[DFT (r2SCAN)] GeSi3 (Pmmn), neutral Si vacancy (next to 1 Ge and 3 Si), 32-atom cell, Si-rich: E_form = 4.0 eV
[r2SCAN+SOC] Sr2Ir3AgGe4 (C222), neutral Ir vacancy (4-fold site), 30-atom supercell, referenced to the pure elements (remark: doubtful: it includes the strain energy of another functional's geometry): E_form = 0.5 eV
[MACE-MPA-0 (machine-learned potential)] Ca2AlO4 (I4/mmm), neutral Ca interstitial, 35-atom supercell, referenced to the pure elements: E_form = -4.3 eV
[DFT (r2SCAN)] Sc2MoGa5 (I4mm), neutral Mo vacancy, 32-atom cell, from the pure elements: E_form = 0.9 eV
[DFT (r2SCAN)] KCuH2 (C2/m), neutral K vacancy, 32-atom supercell, referenced to the pure elements: E_form = 1.9 eV
[DFT (LDA)] YCu2Sb2S2O4 (I4/mmm), neutral Sb-on-Cu antisite defect, 44-atom supercell, referenced to the pure elements (remark: doubtful: it includes the strain energy of another functional's geometry): E_form = 1.1 eV
[DFT (LDA)] NbSi (P213), neutral Si vacancy, 32-atom cell, Si-rich (remark: doubtful: it includes the strain energy of another functional's geometry): E_form = 3.4 eV
[DFT-PBEsol] Ti4N (Pm-3m), neutral Ti interstitial, 35-atom cell, N-rich: E_form = 4.4 eV